[MACE-MPA-0 (machine-learned potential)] Cs2AuAs (Cmcm) (remark: doubtful: it relaxed to a cell whose proportions differ from the given one's by over 8%): shear modulus (Hill average) = 6.07 GPa, Young's modulus (Hill average) = 16.24 GPa, Poisson's ratio (Hill average) = 0.338, longitudinal speed of sound in a polycrystal = 2.090 km/s, transverse speed of sound in a polycrystal = 1.034 km/s, elastic Debye temperature = 101.6 K